DFT results

[DFT (r2SCAN)] Y3IrSn3 in C2/m, 193Ir Mössbauer parameters: quadrupole splitting (Ir) = 2.69 mm/s, field gradient Vzz (Ir) = 16.3 ×10²¹ V/m², field gradient's asymmetry (Ir) = 0.66
[r2SCAN + SOC] AgCuGa2O4 in P-6m2 (remark: The undoped crystal's own electrons and holes change the coefficient by 10 μV/K or more up to 10¹⁹ per cm³ at 600 K and up to 10²⁰ at 900 K, and the second set's often at heavier doping and lower temperature too. Those values, of which some even have their sign reversed, hang on the gap, and on giving electrons and holes the same relaxation time. r2SCAN usually makes a gap too narrow. HSE06 gives these bands a gap of 1.64 eV): undoped Seebeck coefficient with scattering by density of states (300 K) = -965 μV/K